La3SbN2 (C2/m, No. 12) by r²SCAN => net magnetic moment μ 0.00 Bohr magnetons per atom
Cd2PbSiP4 (I-4) by r²SCAN => net magnetic moment μ 0.00 Bohr magnetons per atom
YGe3 (Cmcm, No. 63) by r2SCAN+rVV10 => net magnetic moment μ 0.00 Bohr magnetons per atom
MgSb2Se4 (C2/m, No. 12) by r2SCAN+rVV10 => net magnetic moment μ 0.00 Bohr magnetons per atom